At the r2SCAN level, WSI [F-43m] shows a static permittivity of 8.4.
At the r2SCAN level, KLaS<sub>2</sub> [R-3m] shows a static permittivity of 11.9.